Li₃LaI₆ (space group C2, No. 5) by r²SCAN+rVV10 -> energy above the convex hull 34 meV/atom, crystal binding energy relative to isolated atoms 3.28 eV/atom, ρ 4.45 g/cm3, formation energy per atom including spin-orbit coupling -1.479 eV/atom
Mg₅In₄ (space group I4/mmm, No. 139) by r²SCAN -> cell volume per atom 23 Å3/atom
La₂CuGe₆ (space group Amm2, No. 38) by r²SCAN -> reflectivity (450 nm) 51 %, reflectivity (550 nm) 58 %, reflectivity (633 nm) 60 %, reflectivity (650 nm) 61 %
Rh₂AgSn₂ (space group P4/mbm, No. 127) by r²SCAN -> absorption cross section per unit volume of a small sphere in water from 400 to 700 nm 15 μm²/μm³, absorption cross section per unit volume of a small sphere in water from 700 to 1350 nm 6.7 μm²/μm³
CrHf₃S₈ (space group R3̄m, No. 166) by HSE06 -> calculated band gap 0.0 eV
RbAlBr₄ (space group Pnma, No. 62) by r²SCAN+rVV10 -> hole effective mass along [010] 1.2 mₑ, hole effective mass along the c axis 22 mₑ, hole effective mass along the a axis 38 mₑ
Ca₃PdP₂ (space group Pnma, No. 62) by r²SCAN -> shear modulus μ 32.8 GPa, E 82.6 GPa, transverse contraction ratio 0.26, ρ 3.53 g/cm3, B 55.4 GPa, elastic anisotropy (universal index) 0.43
YNi₂Sn (space group Fm3̄m, No. 225) by r²SCAN -> mean Bader charge on yttrium atoms 1.56 e, mean Bader charge on nickel atoms -0.64 e, mean Bader charge on tin atoms -0.28 e